Computed values

1. Q³ α-cristobalite SiO2(101) surface (4.9 SiOH nm⁻²), band of the torsion of OH bonded to Si (one mode per cell) at the reacting site before the step O-HfCl3* + HCOOH → O-HfCl2(O2CH)* + HCl (earlier: HfCl4 binds at O-H and loses Cl as HCl), 1.6 nm² cell: r2SCAN+rVV10 (remark: such values missed their lab check in r2SCAN+rVV10) harmonic wavenumber 509 cm-1, harmonic wavenumber with D in place of H 369 cm-1